First-principles data

As [Cmce] by rSCAN => DOS near EF (about ±0.2 eV) 0.053 states/eV per atom